* orthorhombic BaCuO₂ (Cmcm): an independent-particle absorption spectrum (r2SCAN+U) photovoltaic efficiency limit for an absorber thickness of 100 nm 25.1 %
* orthorhombic YCuO₃ (Pnma): an independent-particle absorption spectrum (r2SCAN+U) photovoltaic efficiency limit for an absorber thickness of 100 nm 12.8 %
* tetragonal Ba₂CuO₃ (P4₂/mmc): an independent-particle absorption spectrum (r2SCAN+U) photovoltaic efficiency limit for an absorber thickness of 100 nm 13.6 %